First-principles data

## initially bare wurtzite ZnO(10-10), after adsorbing 1.5 H per nm², 1.34 nm² cell
r2SCAN+rVV10 results
remark: from a provisional projection
mean ICOHP of the intact O–Zn back bonds before modification, for surface O bonded to 1 H of the added atoms: -2.56 eV
⟨ICOHP⟩ of intact O–Zn backbonds, after modification, surface O with 1 added H: -1.57 eV